Computed values

rhombohedral Sn₃S₂Se₄ in R3, at 2 GPa | PBE+D3(BJ) | volume strain εV: -5.312 %